Compound & Space group & Case & Method & Remark & Result \\
\hline
Mg6CdZnS8 & P4/mmm & neutral Cd-on-Mg antisite (site 1 of 3), 32-atom cell & evGW@r2SCAN & - & calculated max. energy gap near E$_{F}$ 1.445 eV; calculated highest occupied to lowest unoccupied eigenvalue gap 1.445 eV \\
ZrTi$_{4}$Co(110) surface & P4/mmm & slab thickness = 8.3 Å & DFT-PBEsol & - & net spin moment 0.00 Bohr magnetons per atom \\
Sr$_{4}$RuFeO$_{8}$ & Cmmm & neutral v$_{\mathrm{O}}$ center (next to 1 Ru), 28-atom supercell & DFT-PBEsol & doubtful & DOS within ~0.4 eV of E$_{F}$ 0.448 states/eV per atom; spin polarisation in the vicinity of the Fermi level -19.94 %; cell spin magnetic moment 4.935 μ_B; maximum spin magnetic moment on a single atom 2.486 μ_B \\
FrGaS$_{2}$(001) surface & C2/c & slab thickness = 5.4 Å & TASK & - & ionization energy 5.05 eV \\
Pd$_{5}$Ag$_{2}$Cu$_{2}$Sn$_{3}$ & Imm2 & - & PET-MAD-S 1.6 (machine-learned potential) & - & heat of formation -0.25 eV/atom \\
Ti$_{2}$TaSn & P4$_{2}$/mmc & neutral Ti$_{\mathrm{Ta}}$ center, 32-atom cell, chemical potentials of the pure elements & DFT-PBEsol & - & E$_{f}$ -0.53 eV \\
Ti$_{2}$Ni$_{9}$Sb & P4/mmm & neutral v$_{\mathrm{Ni}}$ center (site 2 of 4), 48-atom supercell & DFT (LDA) & - & DOS within ~0.4 eV of E$_{F}$ 0.519 states/eV per atom \\
MgZnS$_{2}$ & P$\bar{4}$m2 & Cl$_{\mathrm{S}}$ center, biaxial ε$_{∥}$ = +1.5% on (001), doping level 1/16 & DFT-PBEsol & - & lattice parameter a 3.940 angstrom; cell parameter along the c axis 5.501 angstrom; mean distance between the dopant and its 4 nearest neighbours 2.625 angstrom; relative change in volume per atom 1.440 % \\
monoclinic W2ReS4Se2 & Cm & 2D form, number of layers: 1 & rVV10 & - & DOS within ~0.2 eV of E$_{F}$ 0.519 states/eV per atom \\
Sb3AsTe3 & C2/m & neutral Te vacancy (site 2 of 3), 42-atom cell & HSE06+D3(BJ) & - & DOS within ~0.4 eV of E$_{F}$ 0.188 states/eV per atom \\
Pt5Cu3 & P1 & neutral Pt vacancy (site 1 of 5), 24-atom cell, Cu-rich & DFT-PBEsol & - & E$_{f}$ 1.46 eV \\
Ti$_{3}$Ru$_{4}$Al & Pmmm & - & DFT-PBEsol & - & calculated bandgap energy 0.00 eV \\